DFT results

Crystal  Space group  Functional  Remark  Mixing energy relative to W₃Co₂Al₃ and W₃Ni₂Al₃ in the P6̄2m structure [meV per atom]
W₆CoNi₃Al₆ intermetallic  P6̄, No. 174  EAM (force field)  doubtful: the cell and its end members may not have kept one structure  -0.035